Computed values

[DFT (PBEsol)] Fe (space group Im-3m), (100) cleavage through a layer of interstitial H, 1 H per 4 primitive in-plane unit cells (planar density 3.22 × 10¹⁴ cm⁻²), electrically neutral cell, fracture plane between layers initially 1.39 Å apart: change in relaxed cleavage energy per hydrogen atom (energy of segregation from the crystal to the cleaved surface, negative means embrittlement) = -0.81 eV, relative change in relaxed cleavage energy compared with the pristine crystal = -6.7 %